Computed values

yttrium-doped wurtzite GaN (33.3% of cation sites), (0001) film, εxx = εyy = +2%, single SQS cell (Ga32Y16N48) | DFT-LDA (remark: not checked against measurements) | static dielectric constant perpendicular to c at fixed strain: 12.39 | ε33^S (static): 16.87
gas-phase reaction TiF4 + SiH4 → TiHF3 + SiH3F | ωB97M-V//PBE0-D3(BJ) (remark: not checked against measurements) | ΔrH(298 K): 71.0 kJ mol⁻¹ | ΔrG (298 K, 1 bar): 63 kJ mol⁻¹ | ΔrG (500 K, 1 bar): 58 kJ mol⁻¹ | ΔrG (700 K, 1 bar): 53 kJ mol⁻¹
gaseous RuO3F⁺, singlet, cation of: fluorotrioxoruthenium | ωB97X-D3(BJ) | net atomic charge of ruthenium in the Hirshfeld scheme: 1.28 e | per-atom O Hirshfeld charge: -0.06 e | net atomic charge of fluorine in the Hirshfeld scheme: -0.09 e
SiCl2I2 adsorbed on Ni/Si-terminated NiSi(111) | detailed balance with unit sticking on optB88-vdW//rev-vdW-DF2 (remark: the same calculation in rev-vdW-DF2 missed its lab check on binding energies) | log10 of the rate constant for desorption in s⁻¹ at 200 °C: 9.6 | log10 of the rate constant for desorption in s⁻¹ at 300 °C: 10.9 | log10 of the rate constant for desorption in s⁻¹ at 400 °C: 11.7
HCl adsorbed on the Al-terminated RuAl(100) surface | detailed balance with unit sticking on optB88-vdW//rev-vdW-DF2 (remark: the same calculation in rev-vdW-DF2 missed its lab check on binding energies) | log10 of the rate constant for desorption in s⁻¹ at 200 °C: 11.1 | log10 of the rate constant for desorption in s⁻¹ at 300 °C: 11.5 | log10 of the rate constant for desorption in s⁻¹ at 400 °C: 11.9
a single Ru adatom on Cu(111) with Si in a quarter of its top layer | r2SCAN+rVV10 (remark: functionals disagree on its spin; the added element's arrangement is assumed) | d(ad–Si), shortest, most stable site: 2.19 Å | vertical distance above the outermost atom of the clean surface, at the minimum-energy site: 1.63 Å | Bader charge at the most stable site: -0.54 e | magnitude of the adatom's Hirshfeld magnetic moment (spin only) at the lowest-energy site: 1.64 μB
hydroxylated α-cristobalite SiO2(101) with 4.9 single silanols per nm², reaction O-SiMe2(NMe2)* + H2O → O-SiMe2(OH)* + HNMe2 (co-reactant's ligand exchange; following O-H* + SiMe2(NMe2)2 → O-SiMe2(NMe2)* + HNMe2; the grafted Si is bonded to one O of the surface), slab model with a 1.63 nm² lateral cell | HSE06-D3(BJ)//r2SCAN+rVV10 (remark: r2SCAN+rVV10 missed its lab check on barriers; a higher saddle may lie on the way) | activation energy from the adsorbed state: 1.04 eV | ΔETS with reactants at infinite separation as reference: 0.29 eV | reverse activation barrier measured from the adsorbed final state: 0.68 eV
gas-phase dissociation Mg(thd)2⁻ → Mg(thd) + thd⁻, thd: 2,2,6,6-tetramethyl-3,5-heptanedionato | ωB97M-V//ωB97X-D3(BJ) (remark: not checked against measurements) | energy of dissociation at 0 K: 2.95 eV
amorphous In-Ga-Zn oxide (In:Ga:Zn = 10:1:1), O atom (bonded to 4 In at 2.05 to 2.41 Å), defect-free, quenched sample 2 | DFT (r2SCAN) (remark: such values missed their lab check; a learned potential made the glass) | ¹⁷O C_Q: 2.05 MHz | quadrupolar asymmetry: 0.73
an O vacancy near the interface of SiO2 on Si(001) (model 2), 1.4 Å into the Si from interface 1, total charge +1, reaction: Si-H-Si → Si-Si + H on a nearby anion | HISS (remark: one path at one site in one model; not checked against measurements) | activation energy of the forward reaction: 1.89 eV | backward barrier: 1.31 eV | reaction energy ΔEr (EFS − EIS): 0.58 eV
TiO2 in its rutile form, (101) film strained 25% of the way to the lattice of WO2, space group P1, the ideal rutile cell's axes | r2SCAN+rVV10 (remark: not checked against measurements; its symmetry isn't settled) | a: 4.593 Å | b-axis length: 4.660 Å | c-axis lattice constant: 2.942 Å | formula unit volume Vfu: 31.48 Å3 | maximum lattice angle deviation from 90°: 0.9 °
a-InGaZnO4, In atom (bonded to 4 O and 1 H; to 5 O without the defect; 2.00 Å from the defect) at an O vacancy holding one H (charge +1; as H on metal; the missing O was bonded to 2 In and 1 Zn; nearest metals In at 2.0 Å, In at 2.2 Å, Zn at 2.6 Å, Ga at 3.4 Å and Ga at 3.6 Å) | DFT (r2SCAN) (remark: such values missed their lab check, which had only other elements; a learned potential made the glass; includes a lasting rearrangement of the glass) | ¹¹⁵In quadrupolar coupling constant C_Q: -156 MHz | quadrupolar asymmetry: 0.78
amorphous Si3N4 film surface with NH2 and NH site densities of 4.3 and 4.3 nm⁻², respectively, reaction N-H* + Ru(EtCp)2 → N-Ru(EtCp)* + EtCpH (Ru(EtCp)2 = bis(ethylcyclopentadienyl)ruthenium) at a full inhibitor layer of butylamine (bound by BuNH2 → C4H11N*; 1.7 per nm²), less one molecule per cell,, 1.16 nm² of surface per supercell | rev-vdW-DF2//r2SCAN+rVV10 (remark: not checked against measurements; its edge-sharing tetrahedra may be unusually reactive; one patch of a glass that a learned potential made; the separated products may be too high; the slab has a lower form) | ΔE_rxn (separated reactants → separated products): 1.43 eV
monoclinic HfO2 (P2_1/c, #14), carbon–fluorine complex (C_O–F_i), charge 0, spin 1/2, on the O site with 3 Hf at a mean 2.08 Å, about C1 symmetry, nucleus: Hf with 7 O at 2.04 to 2.22 Å, 3.29 Å from the atom with the most spin | hybrid DFT (HSE06) (remark: a lower, rearranged state exists; the isotropic part lacks core polarization) | hafnium-177 hyperfine interaction tensor eigenvalue closest to zero: 29.9 MHz | intermediate-magnitude principal value of the ¹⁷⁷Hf hyperfine tensor: 30.1 MHz | largest-magnitude principal value of the ¹⁷⁷Hf hyperfine tensor: 35.6 MHz
dissociative electron ionisation of isolated (CH2SiH3)2 (products: SiH3CH2CH2, SiH3⁺, 2 e⁻), parent molecule: 1,4-disilabutane | r2SCAN-D4//ωB97X-D3(BJ) (remark: not checked against measurements) | thermodynamic energy threshold E_thr at 0 K: 11.50 eV
5L-MoS2 in the AbA/CaC/AcA/CaC/AbA stacking configuration, stacking sequence read from the bottom up, capital letters denote anions | rev-vdW-DF2 (remark: not checked against measurements) | van der Waals gap between the facing atomic planes of layers 1 and 2 from the bottom: 3.019 Å | van der Waals gap between the facing atomic planes of layers 2 and 3 from the bottom: 3.041 Å | van der Waals gap between the facing atomic planes of layers 3 and 4 from the bottom: 3.041 Å | van der Waals gap between the facing atomic planes of layers 4 and 5 from the bottom: 3.019 Å
near-interface Si dangling-bond defect (three C neighbors) in the polar-face SiO2/4H-SiC stack after substitution of N for the undercoordinated atom, depth 0.8 Å in the 4H-SiC, SiO2 on Si-face (0001), interface 1 | DFT (r2SCAN) (remark: one site in one model; the same calculation in HSE06 missed its lab check) | E(+1/0) − EV in terms of the 4H-SiC valence band edge: 0.52 eV
surface step CHCHCHCHC(CH)O* + O* → CHCHCHCHC(C)O* + OH* on the (211) face of iridium | harmonic transition-state theory on r2SCAN+rVV10//rev-vdW-DF2 (remark: the same calculation in rev-vdW-DF2 missed its lab check on barriers) | log10 k_fwd (s⁻¹ per site, unit coverages) at 200 °C: -3.5 | log10 k_fwd (s⁻¹ per site, unit coverages) at 300 °C: -0.6 | log10 k_fwd (s⁻¹ per site, unit coverages) at 400 °C: 1.5 | log₁₀(k_−1/s⁻¹), reverse step, per site with θ = 1 for each reacting adsorbate, T = 300 °C: -0.6
ion-pair production in the gas phase (e + MoSCl4 → MoCl4⁺ + S⁻ + e) | B2GP-PLYP-D3(BJ)//ωB97X-D3(BJ) (remark: not checked against measurements) | thermodynamic energy threshold E_thr at 0 K: 10.00 eV
surface decomposition of AlClI2* to AlClI* + I* on the Al termination of Al3Ta(110) | harmonic transition-state theory on RPBE//rev-vdW-DF2 | log₁₀ of the forward rate constant kf (s⁻¹) at 200 °C: 9.4 | log₁₀ of the forward rate constant kf (s⁻¹) at 300 °C: 10.0 | log₁₀ of the forward rate constant kf (s⁻¹) at 400 °C: 10.4 | log₁₀(k_−1/s⁻¹), reverse step, per site with θ = 1 for each reacting adsorbate, T = 300 °C: 11.2 | log10 of the probability of reaction per surface impingement from the gas at 300 °C: 0.0
gas-phase negative ion formation via e⁻ + CrOBr → CrBr + O⁻ | B2GP-PLYP-D3(BJ)//ωB97X-D3(BJ) (remark: not checked against measurements; spin-contaminated) | thermodynamic energy threshold E_thr at 0 K: 3.08 eV
ZnO, nitrogen–vacancy complex (N_O–Va_O), lowest-energy configuration for each charge state | hybrid DFT (HSE06) (remark: not checked against measurements) | lowest diagonal component of the elastic dipole tensor in its principal axes, for charge state +1 and a Fermi level at the valence band edge (positive if it swells the crystal): 9.5 eV | intermediate principal component of the defect elastic dipole in charge state +1, Fermi energy at the valence-band maximum, positive for a defect that expands the host: 12.0 eV | maximum eigenvalue of the elastic dipole tensor Pij for q = +1 and EF = E_VBM (positive = expansive): 13.0 eV
TeO(C6H4O2)(OH)3⁻ (aq), octahedral, singlet, ligand bound by 2 phenolic O; ligand, in any protonation state: catecholate | B3LYP-D4/C-PCM with 12 explicit outer waters | mean bond length from Te to the ligand's phenolic O: 2.050 Å | mean Te–oxo bond distance: 1.869 Å | Te–O(H) bond length (avg.): 1.971 Å | total number of HBs donated to the outer solvating waters: 3 | hydrogen-bond number NHB (donor: outer waters, acceptor: solute): 8
adsorbed COOH on Mo(110) with preadsorbed Br at 5.3 atoms/nm², slab area 1.12 × 10⁻¹⁴ cm² per cell | rev-vdW-DF2 (remark: the layer rearranges into a higher form than its reference, and a lower one may exist) | net Bader charge of the adsorbate: -1.04 e | work function change upon adsorption, ΔΦ: 0.00 eV | harmonic ν_max of the adsorbate: 3593 cm^-1
the gas-phase dissociative ionization e⁻ + RuCl2(CO)4 → RuCl2(CO)3 + CO⁺ + 2 e⁻ | r2SCAN-D4//ωB97X-D3(BJ) (remark: not checked against measurements) | thermodynamic energy threshold E_thr at 0 K: 15.01 eV
4H-SiC, boron replacing carbon, 4H polytype, charge 0, spin 1/2, on the quasi-cubic site of C, about C1 symmetry, nucleus: C with 4 Si at 1.87 to 1.90 Å, 3.15 Å from the atom with the most spin | hybrid DFT (HSE06) | ¹³C isotropic hyperfine parameter a_iso: 2.35 MHz | dipolar part of the ¹³C hyperfine interaction, (A∥ − A_iso)/2: 2.77 MHz | spin-up minus spin-down electron count in the atom's Voronoi cell: 0.022 electrons | integrated s spin density inside the atomic PAW sphere: 0.001 electrons | p-orbital spin population in the atom's PAW sphere: 0.014 electrons
gas-phase reaction SnCpCl3 → SnCl3 + Cp | ωB97M-V//PBE0-D3(BJ) (remark: not checked against measurements) | BDE at 298 K: 216.3 kJ mol⁻¹ | ΔrG (298 K, 1 bar): 160 kJ mol⁻¹ | ΔrG (500 K, 1 bar): 120 kJ mol⁻¹ | ΔrG (700 K, 1 bar): 80 kJ mol⁻¹
amorphous TiO2 with 4.1 OH per nm², ethanol adsorbed, 1.46 nm² cell, gas at 10 Pa | transition-state theory on r2SCAN+rVV10 (remark: not checked against measurements; one patch of a glass that a learned potential made) | log10 θ_mol,eq (fractional, non-reactive) at 250 °C: -2.2
gaseous SiH2Br2, name: dibromosilane | B2GP-PLYP-D3(BJ)//ωB97X-D3(BJ) | vertical ionization energy: 10.75 eV | first adiabatic ionization energy: 10.28 eV
non-crystalline Ga-Zn oxide of metal composition Ga:Zn = 1:1, O atom (bonded to 1 Ga and 2 Zn; 2.59 Å from the defect) at interstitial H (charge -1; as a hydroxyl; nearest metals Ga at 2.3 Å, Zn at 2.5 Å, Zn at 2.8 Å, Zn at 2.9 Å and Zn at 3.0 Å) | HSE06 on r2SCAN geometries (remark: such values missed their lab check; a learned potential made the glass; metals trap two of the electrons, and in HSE06 such forms are almost never as stable as charge +1; includes a lasting rearrangement of the glass) | ¹⁷O C_Q: 4.78 MHz
gas-phase reaction TeH(NHtBu) → Te + tBuNH2 | transition-state theory on ωB97M(2)//PBE0-D3(BJ) (remark: not checked against measurements; the products need a change of spin) | common logarithm of the unimolecular rate coefficient in the high-pressure limit (s⁻¹), 200 °C: -2.8 | common logarithm of the unimolecular rate coefficient in the high-pressure limit (s⁻¹), 300 °C: 0.0 | common logarithm of the unimolecular rate coefficient in the high-pressure limit (s⁻¹), 400 °C: 2.0
amorphous In-Ga-Zn oxide (In:Ga:Zn = 2:1:3), O atom (bonded to 2 In and 2 Ga; 3.59 Å from the defect) at an O vacancy holding one H (charge +1; as H on metal; the missing O was bonded to 2 In, 1 Ga and 1 Zn; nearest metals In at 2.1 Å, In at 2.3 Å, Ga at 2.3 Å, Zn at 3.0 Å and Zn at 3.4 Å) | DFT (r2SCAN) (remark: such values missed their lab check; a learned potential made the glass; the sign means little, as η is near 1) | ¹⁷O C_Q: -1.59 MHz | quadrupolar asymmetry: 0.98